We ran hybrid DFT (HSE06) on Nb on Zr's site next to interstitial F in monoclinic ZrO2 [P21/c] (remark: Nb_Zr–F_i(+2) can rearrange into a lower defect; Nb_Zr–F_i(+2) is lower with its parts further apart; Nb_Zr–F_i can rearrange into a lower defect; the host may rearrange around Nb_Zr–F_i(+2); F_i(+1) can rearrange into a lower defect; F_i can rearrange into a lower defect) and found that its binding energy of the complex ((Nb_Zr-F_i)^•• from Nb_Zr^• + F_i^•, positive means attraction) is -0.16 eV. We ran hybrid DFT (HSE06) on a (001)-oriented double perovskite CrCa2SbO6 surface (terminated by 2 O over CrSb, from the bulk band edges) and found that its E_vac − E_CBM is 2.9 eV. When interstitial O in KErO2 [R-3m] is calculated with r2SCAN with HSE06 band edges (remark: 4f levels left out), the (2−/−) CTL above the VBM is 3.44 eV and the (2−/−) CTL below the CBM is 2.20 eV. We ran r2SCAN+rVV10 with HSE06 band edges on V_O in ethylene glycol (C2H6O2) (site 4a at 0.01 0.65 0.89, in equilibrium with the phases into which the crystal would decompose) (remark: Its formation energy is below zero at every Fermi level, so either the crystal takes up this defect in bulk, or a competing phase that would limit it isn't listed) and found that its formation energy at the VBM for charge state +2 is -3.21 eV, its formation energy at the VBM for charge state +1 is -1.08 eV, its formation energy at the VBM for charge state 0 is -0.24 eV and its formation energy at the VBM for charge state -1 is 6.92 eV. We ran hybrid DFT (HSE06) on a (0001)-oriented Fe2BP3O12 surface [P6_3/m, hexagonal] (terminated by Fe over 3 O, from the bulk band edges) and found that its ionisation energy is 7.0 eV. We ran DFT (r2SCAN) on a (11-20)-oriented CuGd3SiS7 surface [P6_3, hexagonal] (terminated by Gd over GdS) and found that its calculated surface electronic gap is 0.69 eV. We ran DFT (r2SCAN) on a (100)-oriented ordered Cd0.5Zn0.5SiAs2 surface [I-4, tetragonal] (terminated by As over As and CdZnSi2) and found that its Δz of surface As (positive away from the slab center) is -0.01 Å. We ran hybrid DFT (HSE06) on a (100)-oriented Ca4GeN4 surface [P2_1/c, monoclinic] (terminated by Ca over N, from the bulk band edges) and found that its E_vac − E_CBM is 0.9 eV.